With DFT-r2SCAN, we obtain for Ag6In in C2/m, monoclinic a mean density of states in a window of roughly ±0.4 eV centred on EF of 0.267 states/eV per atom. With TPSS, we obtain for Ti3Au in I4/mmm, tetragonal a mean density of states in a window of roughly ±0.2 eV centred on EF of 1.399 states/eV per atom. With EAM (force field), we obtain for Ti3Cu4 in I4/mmm, tetragonal (under biaxial strain of +2% in the (001) plane, other dimensions fixed) (remark: doubtful: it relaxed to a cell whose proportions differ from the given one's by over 8%) a lowest zone-centre optic mode frequency (negative when imaginary) of 93.03 cm^-1. With DFT-r2SCAN, we obtain for CaSnWO6 in P312, trigonal a ρ of 6.061 g/cm^3, an average nearest-neighbor distance of 1.996 Å, a lattice constant a of 5.293 Å, a c lattice constant of 4.952 Å and an average Ca-site bond length (6 nearest neighbors) of 2.410 Å.